Simulation summary

## Sr2HgAsSb (1 0 0) surface (space group Cmc21, #36), d_slab = 4.6 Å
DFT-PBEsol results
surface energy γ: 0.7 J/m2

## Pd4Au5 (1 0 0) surface (space group I4/mmm, #139), d_slab = 4.3 Å
SevenNet-l3i5 (machine-learned potential) results
surface energy γ: 1.5 J/m2

## Fe2IrRh6 (0 0 1) surface (space group C2/m, #12), d_slab = 19.3 Å
DFT (LDA) results
remark: doubtful: it includes the strain energy of another functional's geometry
surface energy γ: 2.9 J/m2

## SrAu2SiSe4 (1 0 0) surface (space group I222, #23), d_slab = 9.8 Å
DFT-HSE06 results
surface energy γ: 0.4 J/m2

## AuSn4Sb (space group C2/c), (001) surface, 5.9 Å film
DFT-r2SCAN results
remark: doubtful: it includes the strain energy of another functional's geometry
surface energy γ: 0.3 J/m2

## rhodium(III) oxide(II), (1 0 0) surface, d_slab = 3.6 Å
DFT-r2SCAN results
surface energy γ: 1.5 J/m2

## BaIr (space group R-3m), (11-20) surface, 8.7 Å film
DFT-PBEsol results
surface energy γ: 0.8 J/m2

## SrCuRhSb2 (space group P4/nmm), (100) surface, 9.1 Å film
PET-OMAD-S (machine-learned potential) results
surface energy γ: 0.7 J/m2